First-principles data

Compound & Space group & Case & Theory & Result \\
\hline
monoclinic LiY$_2$RuO$_6$ & P2$_1$/c & - & optB88-vdW & largest local spin magnetic moment μ$_{spin}$ 1.812 μB \\
monoclinic Mn$_5$B$_2$ & C2/c & - & DFT-PBEsol & net magnetic moment μ 0.3 Bohr magnetons per atom \\
rhombohedral Pb$_2$Sn$_2$MgS$_5$ & R3m & pressurized to 8 GPa & OFR2 & electronic DOS in a window of about ±0.2 eV centered on the Fermi energy 0.044 states/eV per atom \\
rhombohedral Y$_2$PtZnO$_6$ & R-3 & - & hybrid DFT (HSE06) & E$_f$ -2.3 eV atom⁻¹ \\
Ga5In2P4Sb3 & R3m & - & MACE-MPA-0 (machine-learned potential) & bulk elastic modulus 52 GPa \\
TaNbCN & R-3m & +1.2% uniaxial strain along [0001] & DFT (r2SCAN) & average transverse strain -0.315 % \\
cubic MgZrRhIn & F-43m & - & SevenNet-0 (machine-learned potential) & mean atomic volume 19 A^3/atom \\
orthorhombic antiperovskite Ca$_3$SiO & Pnma & biaxial ε$_∥$ = +1%, (010) plane & DFT (r2SCAN) & elastic strain energy 1.746 meV/atom; average in-plane stress (σ$_{xx}$ + σ$_{yy}$)/2 (tensile > 0) 1.452 GPa \\